Calculated properties

Within r2SCAN with HSE06 band edges, copper-site magnesium in AgCuGa2O4 [P-6m2, #187] is found to have a charge-state transition level (+/0) referenced to the VBM of 1.58 eV and a charge-state transition level (+/0) under the CBM of 0.06 eV. Interstitial H in RbLiMoO4 [Cc] was studied in r2SCAN with HSE06 band edges, where its charge-state transition level (+/0) referenced to the VBM equals 4.12 eV, its charge-state transition level (+/0) under the CBM equals 2.01 eV, its charge-state transition level (0/-) referenced to the VBM equals 4.80 eV and its charge-state transition level (0/-) under the CBM equals 1.34 eV.